Calculated properties

- ZrMnNi6 in #123: r²SCAN average QTAIM charge of Zr 1.57 e, average QTAIM charge of Mn 0.69 e, average QTAIM charge of Ni -0.38 e
- L12 Pt3Cu: r²SCAN average QTAIM charge of Pt -0.17 e, average QTAIM charge of Cu 0.51 e
- Ba2YInTe5 in #36: r2SCAN+rVV10 average QTAIM charge of Ba 1.42 e, average QTAIM charge of Y 1.87 e, average QTAIM charge of In 0.79 e, average QTAIM charge of Te -1.10 e
- Ti2Mn4Al3C3 in C2/c: r²SCAN average QTAIM charge of Ti 1.47 e, average QTAIM charge of Mn 0.36 e, average QTAIM charge of Al 0.08 e, average QTAIM charge of C -1.53 e